Simulation summary

Within HSE06+D3, ZrICl (#160) is found to have a total magnetic moment per atom of 0.00 μB/atom.